formula  case  method  remark  result
fourth transition state in the aqueous cleavage of the Si-O bond of Si(OH)3-OSiH3 (a cluster model of SiO2) by H2F3⁻  3 further explicit waters, etchant at 1 mol/L, associative path; at this point: Si-O breaks  B3LYP-D4/C-PCM  -  Si–O(leaving group) distance 2.208 angstrom; imag. freq. (abs. value) 133 cm⁻¹
first transition state in the aqueous cleavage of the Si-O bond of Si(OH)3-OGe(OH)3 (a cluster model of SiGe's oxide) by H3PO4  3 further explicit waters, etchant at 1 mol/L, associative path; at this point: Si-O forms  B3LYP-D4/C-PCM  -  Si–O(leaving group) distance 1.652 angstrom; imag. freq. (abs. value) 121 cm⁻¹; internuclear distance of the nascent Si–O bond 2.172 angstrom; angle between the forming bond and the leaving-group bond 84 °
the intermediate in the aqueous cleavage of the Si-O bond of SiH2(OH)-OSiH3 (a cluster model of hydrogen silsesquioxane) by water  3 further explicit waters, in pure water, associative path; at this point: adduct  B3LYP-D4/C-PCM  -  Si–O(leaving group) distance 1.842 angstrom
TS2 for cleavage of the Si–O bond of the SiO₂ model cluster Si(OH)F₂-OSi(OH)₃ by HF in water  3 further explicit waters, etchant at 1 mol/L, associative path; at this point: H transfer  B3LYP-D4/C-PCM  -  Si–O(leaving group) distance 1.826 angstrom; imag. freq. (abs. value) 580 cm⁻¹
the third transition state in the aqueous cleavage of the Si-O bond of Si(CH3)(OH)2-OSiH3 (a cluster model of a low-k organosilicate) by HF with HCl  3 further explicit waters, etchant at 1 mol/L, its parts already together, associative path; at this point: Si-O breaks and H transfer  B3LYP-D4/C-PCM  -  Si–O(leaving group) distance 2.094 angstrom; imag. freq. (abs. value) 412 cm⁻¹
first intermediate in the aqueous cleavage of the Si-O bond of SiF3-OSi(OH)3 (a cluster model of SiO2) by HO2⁻ (keeping its O-O bond)  3 further explicit waters, etchant at 1 mol/L, associative path; at this point: adduct  B3LYP-D4/C-PCM  -  Si–O(leaving group) distance 1.612 angstrom
TS for the gas-phase reaction of Si(OCH₃)₃(CH₂CH₂CH₃) with SiF(OSiH₃)₃ to give SiF(OCH₃)₂(CH₂CH₂CH₃) and Si(OCH₃)(OSiH₃)₃  singlet path; second reactant: a molecular model of a fluoride; surface modeled: silica  ωB97X-D3(BJ)  -  distance between the Si and O atoms of the bond being made 1.71 angstrom; Mayer bond order of the forming Si-O bond 0.88
first intermediate in the aqueous cleavage of the Si-O bond of SiF2-O in the ring SiF2O(SiH2O)4 (a cluster model of SiO2) by HF2⁻  3 further explicit waters, etchant at 1 mol/L, associative path; at this point: adduct  B3LYP-D4/C-PCM  -  Si–O(leaving group) distance 1.674 angstrom
intermediate of the gas-phase silylation Rh(hfac)(CO)2 + Si2H6 → Rh(SiH3)(CO)2 + SiH3OC(CF3)(CHC(CF3)(O))  singlet, whose only reacting bonds are the old Rh-O and the new Rh-Si; hfac: hexafluoroacetylacetonate  ωB97X-D3(BJ)  -  Si–O separation for the bond created by the reaction 2.99 angstrom; MBO(Si–O) for the bond formed during the reaction 0.00
first transition state in the aqueous cleavage of the Si-O bond of Si(NH2)3-OSiH3 (a cluster model of silicon oxynitride) by HF with H3O⁺  3 further explicit waters, etchant at 1 mol/L, its parts already together, associative path; at this point: Si-F forms and 2 H transfers  B3LYP-D4/C-PCM  -  Si–O(leaving group) distance 1.629 angstrom; imag. freq. (abs. value) 152 cm⁻¹; internuclear distance of the nascent Si–F bond 2.357 angstrom; angle between the forming bond and the leaving-group bond 83 °
second transition state in the aqueous cleavage of the Si-O bond of Si(OH)3-OAs(OH)2 (a cluster model of arsenic-doped oxide) by F⁻  3 further explicit waters, etchant at 1 mol/L, associative path; at this point: Si-O breaks  B3LYP-D4/C-PCM  -  Si–O(leaving group) distance 2.295 angstrom; imag. freq. (abs. value) 177 cm⁻¹
the first transition state in the aqueous cleavage of the Si-O bond of Si(OH)3-OSiH3 (a cluster model of SiO2) by NH3  3 further explicit waters, etchant at 1 mol/L, associative path; at this point: Si-N forms  B3LYP-D4/C-PCM  -  Si–O(leaving group) distance 1.683 angstrom; imag. freq. (abs. value) 159 cm⁻¹; internuclear distance of the nascent Si–N bond 2.498 angstrom; angle between the forming bond and the leaving-group bond 179 °
second transition state in the aqueous cleavage of the Si-O bond of SiF2-O in the ring SiF2O(SiH2O)2 (a cluster model of strained SiO2) by H3PO4  3 further explicit waters, etchant at 1 mol/L, associative path; at this point: H transfer  B3LYP-D4/C-PCM  -  Si–O(leaving group) distance 1.890 angstrom; imag. freq. (abs. value) 491 cm⁻¹
transition state in the aqueous cleavage of the Si-O bond of Si(CH3)2(OSi(CH3)3)-OSi(CH3)3 by acid hydrolysis with H3O⁺  3 further explicit waters, etchant at 1 mol/L, direct path with no adduct; at this point: Si-O forms, Si-O breaks and H transfer  B3LYP-D4/C-PCM  the vibrations don't confirm a saddle  Si–O(leaving group) distance 2.587 angstrom; imag. freq. (abs. value) 23 cm⁻¹; internuclear distance of the nascent Si–O bond 1.818 angstrom; angle between the forming bond and the leaving-group bond 177 °
the second transition state in the aqueous cleavage of the Si-O bond of Si(OSi(OH)3)2F-OSi(OH)3 (a cluster model of SiO2) by water (helped by H3PO4)  3 further explicit waters, etchant at 1 mol/L, associative path; at this point: H transfer  B3LYP-D4/C-PCM  -  Si–O(leaving group) distance 1.649 angstrom; imag. freq. (abs. value) 478 cm⁻¹
TS2 for cleavage of the Si–O bond of the SiO₂ model cluster Si(OSiH₃)₂Cl-OSiH₃ by H₃PO₄ in water  3 further explicit waters, etchant at 1 mol/L, associative path; at this point: Si-O breaks and H transfer  B3LYP-D4/C-PCM  -  Si–O(leaving group) distance 1.864 angstrom; imag. freq. (abs. value) 629 cm⁻¹
transition state for Si(CH₃)₃(OCH₃) + cyclo[OSiH₂OSiH₂OSiH₂] → Si(CH₃)₃(OSiH₂OSiH₂OSiH₂OCH₃) in the gas phase  singlet path; second reactant: a molecular model of a siloxane ring of three Si; surface modeled: silica  ωB97X-D3(BJ)  -  Si-O distance (shorter breaking bond) 1.96 Å; Si-O Mayer bond order (shorter breaking bond) 0.54; Si-O distance (longer breaking bond) 1.98 Å; Si-O Mayer bond order (longer breaking bond) 0.48; Si-O distance (shorter forming bond) 1.75 Å; Si-O Mayer bond order (shorter forming bond) 0.80
intermediate in the aqueous cleavage of the Si-O bond of Si(OH)2(O⁻)-OSiH3 (a cluster model of SiO2 in an alkali) by water  3 further explicit waters, in pure water, associative path; at this point: adduct  B3LYP-D4/C-PCM  -  Si–O(leaving group) distance 1.771 angstrom
fourth transition state in the aqueous cleavage of the Si-O bond of Si(OH)F2-OSiH3 (a cluster model of SiO2) by NH2OH (by its O)  3 further explicit waters, etchant at 1 mol/L, associative path; at this point: Si-O breaks  B3LYP-D4/C-PCM  -  Si–O(leaving group) distance 2.312 angstrom; imag. freq. (abs. value) 88 cm⁻¹
first transition state for cleavage of the Si–O bond in the SiO₂ cluster model Si(OH)₂F-OSi(OH)₃ by OH⁻ in aqueous solution  3 further explicit waters, etchant at 1 mol/L, associative path; at this point: Si-O forms and H transfer  B3LYP-D4/C-PCM  -  Si–O(leaving group) distance 1.661 angstrom; imag. freq. (abs. value) 607 cm⁻¹; internuclear distance of the nascent Si–O bond 1.952 angstrom; angle between the forming bond and the leaving-group bond 88 °
second intermediate in the aqueous cleavage of the Si-O bond of Si(OSiH3)2(OH)-OSiH3 (a cluster model of SiO2) by HF with H3O⁺  3 further explicit waters, etchant at 1 mol/L, its parts already together, associative path; at this point: adduct  B3LYP-D4/C-PCM  -  Si–O(leaving group) distance 1.991 angstrom; interatomic distance between Si and F in the new bond 1.675 angstrom; ∠(new bond, bond to LG) 176 °
second intermediate in the aqueous cleavage of the Si-O bond of SiF3-OSi(OH)3 (a cluster model of SiO2) by HF2⁻ with NH4⁺  3 further explicit waters, etchant at 1 mol/L, its parts already together, associative path; at this point: adduct  B3LYP-D4/C-PCM  -  Si–O(leaving group) distance 1.742 angstrom
first intermediate species in the splitting of the Si–O linkage of Si(OSiH₃)₂F–OSiH₃ (a molecular cluster model of SiO₂) by H₃PO₄ attack in water  3 further explicit waters, etchant at 1 mol/L, associative path; at this point: adduct  B3LYP-D4/C-PCM  -  Si–O(leaving group) distance 1.644 angstrom
fourth intermediate in the aqueous cleavage of the Si-O bond of Si(OH)F2-OSiH3 (a cluster model of SiO2) by two HF  3 further explicit waters, etchant at 1 mol/L, its parts already together, associative path; at this point: adduct  B3LYP-D4/C-PCM  -  Si–O(leaving group) distance 1.778 angstrom